According to r2SCAN, Ba2Cu3O4Cl2(103) (#139) (a half layer of Cu termination above O2Cl) has an isotropic part of the surface stress tensor (positive for tension) of 0.1 N/m.

At the r²SCAN+rVV10 level, Ge5AsTe4(110) (#139) (Ge5AsTe4 termination above Ge5AsTe4) shows an isotropic part of the surface stress tensor (positive for tension) of 0.3 N/m.

At the r²SCAN+rVV10 level, Sb16Te3(10-119) (#166) (Sb16Te3 termination above Sb16Te3) shows an isotropic part of the surface stress tensor (positive for tension) of 0.0 N/m.

At the r2SCAN level, Tm3Al2(100) (#136) (a half layer of Tm termination above 2 Al) shows an isotropic part of the surface stress tensor (positive for tension) of 0.7 N/m.

At the r2SCAN level, Sc2NiCuGa4(100) (#38) (a half layer of ScCu termination above Ga) shows an isotropic part of the surface stress tensor (positive for tension) of 1.3 N/m.

At the r2SCAN level, the (101) surface of CuMg2InS4 (I-42m) (ending in half a plane of Cu over S) shows an isotropic part of the surface stress tensor (positive for tension) of -0.2 N/m.

At the r2SCAN level, MnVO3-II(100) (2 O termination above MnO) shows an isotropic part of the surface stress tensor (positive for tension) of 0.1 N/m.

According to r2SCAN, the (10-11) surface plane of Sc2S3 (scandium sesquisulfide) (#148) (a half layer of Sc termination above S and S) has an isotropic part of the surface stress tensor (positive for tension) of 0.0 N/m.

According to r2SCAN, Sc5SbS4(001) (#71) (a half layer of ScSb termination above S) has an isotropic part of the surface stress tensor (positive for tension) of 2.1 N/m.

According to r2SCAN, the (101) surface of L10 CoNi (P4/mmm) (ending in CoNi over CoNi) has an isotropic part of the surface stress tensor (positive for tension) of 2.2 N/m.

At the r²SCAN+rVV10 level, the (110) surface plane of AgGaSe2 (AGSe) (#31) (Ag termination above Se) shows an isotropic part of the surface stress tensor (positive for tension) of 0.0 N/m.

According to r²SCAN+rVV10, SrZrAs2(10-11) (#166) (a half layer of Sr termination above As) has an isotropic part of the surface stress tensor (positive for tension) of 0.6 N/m.

At the r²SCAN+rVV10 level, the (201) surface plane of TlF (thallium(I) fluoride) (#57) (Tl termination above F) shows an isotropic part of the surface stress tensor (positive for tension) of 0.1 N/m.

At the r2SCAN level, the (101) surface plane of Co2B (dicobalt boride) (#140) (Co termination above B) shows an isotropic part of the surface stress tensor (positive for tension) of 2.5 N/m.

At the r2SCAN level, LaNi2In(001) (#51) (In termination above La) shows an isotropic part of the surface stress tensor (positive for tension) of 0.5 N/m.

According to r2SCAN, Ti6Rh7Al16(100) (#225) (a half layer of Rh termination above Ti) has an isotropic part of the surface stress tensor (positive for tension) of -1.0 N/m.

According to r2SCAN, the (100) surface plane of RbH2PO2 (rubidium hypophosphite) (#62) (H termination above RbPO2) has an isotropic part of the surface stress tensor (positive for tension) of -0.1 N/m.

According to r2SCAN, CoNiAl2(102) (#123) (CoNiAl2 termination above CoNiAl2) has an isotropic part of the surface stress tensor (positive for tension) of 2.9 N/m.

At the r2SCAN level, C15 GdIr2(111) (a half layer of Ir termination above Gd) shows an isotropic part of the surface stress tensor (positive for tension) of 3.4 N/m.

At the r2SCAN level, the (101) surface plane of CrSb2 (chromium diantimonide) (#58) (Sb termination above Cr) shows an isotropic part of the surface stress tensor (positive for tension) of -0.7 N/m.

At the r2SCAN level, U2O2Te(101) (#139) (a half layer of Te termination above O) shows an isotropic part of the surface stress tensor (positive for tension) of 0.7 N/m.

At the r²SCAN+rVV10 level, Ba3GaSb3(010) (#62) (2 Ba termination above 2 Sb) shows an isotropic part of the surface stress tensor (positive for tension) of 0.5 N/m.

At the r2SCAN level, the (105) surface of Ba4Bi3O10 (I4/mmm) (ending in half a plane of Ba2O over O) shows an isotropic part of the surface stress tensor (positive for tension) of 1.0 N/m.

At the r²SCAN+rVV10 level, Sc5SiTe5(001) (#12) (a half layer of Te termination above Te and Sc) shows an isotropic part of the surface stress tensor (positive for tension) of 0.6 N/m.